First-principles data

GGA-PBEsol gives TlYSe2 [P6_3/mmc, no. 194] a softest optical mode frequency at q = 0 (negative if unstable) of 35.85 1/cm, an average high-frequency dielectric constant of 8.617, a static refractive index n(0) averaged over directions of 2.935 and an optical anisotropy Δn (ne − no) of 0.161. SevenNet-l3i5 (machine-learned potential) predicts that Fe2SrS4 [I4/m, no. 87] has a softest optical mode frequency at q = 0 (negative if unstable) of 19.90 1/cm. r²SCAN+rVV10 gives Bi2Sn2STe4 [R3m, no. 160] (at the lattice parameters of Ge2Bi2STe4) a softest optical mode frequency at q = 0 (negative if unstable) of 31.41 1/cm. GGA-PBEsol predicts that VWTa2C2 [Pm, no. 6] has a softest optical mode frequency at q = 0 (negative if unstable) of 136.0 1/cm, an electron-phonon coupling strength λ of 0.297 and an electronic MFP λe (T = 300 K) of 8.770 nm. r²SCAN+D3(BJ) predicts that CuCNSe [P6_3mc, no. 186] has a softest optical mode frequency at q = 0 (negative if unstable) of 17.42 1/cm, an average high-frequency dielectric constant of 4.617, a static refractive index n(0) averaged over directions of 2.149 and an optical anisotropy Δn (ne − no) of 0.450. GGA-PBEsol predicts that wurtzite MgSe [P63mc] (-4.5% biaxial strain in the (10-10) plane, other dimensions held) has a softest optical mode frequency at q = 0 (negative if unstable) of 42.12 1/cm. PET-OMAD-S (machine-learned potential) predicts that PbSnIn2 [I-4m2, no. 119] ([010] axis strained by +2%, remaining dimensions unchanged) (remark: doubtful: it relaxed to a cell whose proportions differ from the given one's by over 8%) has a softest optical mode frequency at q = 0 (negative if unstable) of 44.63 1/cm. r²SCAN predicts that Ca2CuO3 [Immm] (+2% biaxial strain in the (100) plane, other dimensions held) has a softest optical mode frequency at q = 0 (negative if unstable) of 157.4 1/cm. AM05 predicts that Pd2HfMg [Fm-3m, no. 225] (ε_biax = +3% in the (111) plane) has a softest optical mode frequency at q = 0 (negative if unstable) of 81.07 1/cm. GGA-PBEsol gives Pt2Mo-type VNi2 [Immm] a softest optical mode frequency at q = 0 (negative if unstable) of 191.0 1/cm. GGA-PBEsol gives Cu2Pt3Sr [P6/mmm, no. 191] a softest optical mode frequency at q = 0 (negative if unstable) of 64.67 1/cm, a basal-plane resistivity due to electron-phonon scattering at 300 K of 26.15 uOhm cm, a ρph(300 K) along c of 17.87 uOhm cm, an electron-phonon coupling strength λ of 0.261 and an electronic MFP λe (T = 300 K) of 9.311 nm. PET-OMat-S (machine-learned potential) predicts that BiSnAg [F-43m, no. 216] has a softest optical mode frequency at q = 0 (negative if unstable) of 40.21 1/cm.